DFT results

r2SCAN run on zinc-blende GaAs (space group F-43m), As on Ga's site next to S on As's site, charge +1, atom: Ga with 1 S at 2.36 Å and 3 As at 2.42 to 2.46 Å, 2.4 Å from the defect finished: Bader charge of Ga (ground state) = 0.78 e, change in the Bader charge of Ga (from the perfect crystal) = 0.11 e